{"formula": "HfGeN2", "sg": "#160", "xc": "PBE", "theoretical band gap [eV]": 0.8}